Simulation summary

Calculations on a lone Mo adatom on the Si-alloyed Al(111) surface, with Si in 25% of top-layer sites with transition-state theory on RPBE with r²SCAN+rVV10's prefactor (remark: not checked against measurements; the adatom is metastable, as it's lower once it enters or rearranges the surface; the added element's arrangement is assumed; the prefactor is assumed, and may be tenfold off) yield an exchange rate per path with a surface atom at 25 °C of 2.3e+11 s⁻¹ and an exchange rate per path with a surface atom at 100 °C of 4.9e+11 s⁻¹.